DFT results

Zr2V3Ir (P63/mmc), Hf substituting for Zr, 25% Hf / HSE06 hybrid DFT / DOS near EF (about ±0.4 eV): 0.593 states/eV per atom
Y6In3O2(101) (I4/mmm), 4.6 Å slab / GGA-PBEsol / γ_surf: 1.0 J/m2
SnPt2Se6, indium replacing tin (In_Sn) in a sheet, 1 out of 4 / vdW-DF-cx (remark: doubtful: it includes the strain energy of another functional's geometry) / substitution energy E_sub: 0.8 eV
WTaAs3(100) (C2/m), 11.0 Å slab / HISS (remark: doubtful: it includes the strain energy of another functional's geometry) / γ_surf: 0.7 J/m2
TaMo5 (P-3m1) / PET-MAD-S 1.6 (machine-learned potential) / volume: 16 A^3/atom
IrPt, film, in (001) orientation,, ca. 8 Å thick, outermost iridium exchanged for rhodium / HISS / workfunction: 5.5 eV
BaEuCu2Ga4 (Amm2) / GGA-PBEsol / Eu–neighbour distance averaged over the 19 closest atoms: 3.551 Å
Ta6C3N (R3), boron replacing carbon (B_C) (site 3 of 3), 1 out of 12 / r2SCAN meta-GGA / DOS near EF (about ±0.4 eV): 0.376 states/eV per atom
Fe4Al3 (I4/mmm) / MEAM (force field) / volume: 13 A^3/atom
MoZnInF6 (P312), neutral H interstitial, 27-atom cell / HSE06 hybrid DFT / theoretical energy gap between occupied and unoccupied states: 2.916 eV / total magnetization of the cell: 8 Bohr magnetons / maximum atom-resolved spin moment: 2.001 Bohr magnetons
CuAgAl2O4 (P2/m) / GGA-PBEsol / volume: 10 A^3/atom
WNi8 (I4/mmm) / PET-OMat-S (machine-learned potential) (remark: without LO-TO splitting) / top zone-centre optical mode: 287 1/cm
RhAl3S6 (R-3) / r2SCAN meta-GGA / mh* (harmonic average over directions): 2.421 m₀
HfNb2Sb(001) (Cmcm), 3.6 Å slab / HISS / DOS near EF (about ±0.2 eV): 0.854 states/eV per atom
NbAu2 (P6/mmm), zinc replacing niobium (Zn_Nb), 1 out of 9 / PET-MAD-S 1.6 (machine-learned potential) / substitution energy E_sub: 0.8 eV
Ca3InN3 (Cmcm) / HSE06 hybrid DFT / theoretical E_gap: 1.0 eV
zinc blende indium nitride, nickel replacing indium (Ni_In), doped with 12.5% nickel / GGA-PBEsol (remark: doubtful: the moment doesn't fit the electron count, so bands are partly filled on this k-mesh) / total magnetization of the cell: 0.812 Bohr magnetons / maximum atom-resolved spin moment: 0.538 Bohr magnetons
KCrS2 (R3m), Mg substituting for Cr, 1 in 7 / GGA-PBEsol / theoretical maximum bandgap in the neighbourhood of the Fermi energy: 1.065 eV / theoretical energy gap between occupied and unoccupied states: 0.000 eV
AgRh3Ni5 (Fmm2) / r²SCAN+rVV10 (remark: doubtful: it includes the strain energy of another functional's geometry) / formation energy: 0.1 eV/atom
SrMgLaIn, film, in (110) orientation,, ca. 14 Å thick, outermost indium exchanged for cadmium / GGA-PBEsol / workfunction: 3.0 eV
CaLa2Cu3 (P4/mmm) / HSE06 hybrid DFT (remark: doubtful: it includes the strain energy of another functional's geometry) / formation energy: -0.1 eV/atom
Nb2W3Mo2 (R-3m), neutral vacancy on the tungsten sublattice (V_W) (next to 1 Mo, 3 Nb and 4 W), cell size N_atoms = 28 / r2SCAN meta-GGA / avg. 1NN radial relaxation around the defect (+ outward, − inward): -0.032 Å / maximum host-atom displacement: 0.109 Å
Mn2Fe3Pd3Ni2 (P4mm) / HSE06 hybrid DFT (remark: not the ground state) / theoretical E_gap: 0.0 eV
Ga4TaNb3O16 (C2) / GGA-PBEsol / electron effective mass m*: 1.06 m₀